DFT results

With DFT-r2SCAN, we obtain for NiIrSi (nickel iridium silicide) (Pnma, #62) an atomic volume of 12.2 Å^3/atom.
With DFT-r2SCAN, we obtain for Ti5Zn2C3 (R-3m) a ħω_p of 3.77 eV, a root-mean-square Fermi velocity of 4.27 ×10⁵ m/s, a ρλ of 15.5 ×10⁻¹⁶ Ω m², a minimum plasma energy ħω_p of 1.50 eV, an ωp,max of 4.50 eV and a product of bulk resistivity and mean free path (ρ0λ) along the optimal axis of 11.1 ×10⁻¹⁶ Ω m².
Calculations on Cs2TcBr4Cl2 (C2/m) with DFT-HSE06 yield a calculated smallest direct band-gap energy Eg,dir of 2.91 eV.
With DFT-r2SCAN, we obtain for Ti₃InB (titanium indium boride) (Pm3̄m, #221) a net magnetic moment μ of 0.00 μB/atom.